| Crystal | Symmetry | System | Functional | Remark | Result |
|---|---|---|---|---|---|
| ordered Rb2Se0.5Te0.5 | R-3m | neutral antisite selenium on the tellurium sublattice (Se_Te), supercell of 24 atoms | DFT-HSE06 | - | theoretical largest gap near EF 2.518 eV; theoretical E_LUMO − E_HOMO 2.518 eV |
| NiTiHfSi3(010) surface | Amm2 | 7.4 Å thin film | DFT-r2SCAN | doubtful: it includes the strain energy of another functional's geometry | surface energy σ 1.7 J/m2 |